Calculations on K2Li2ThO4 (C2/m) with PET-MAD-S 1.6 (machine-learned potential) yield a volume of 16 Å³/atom.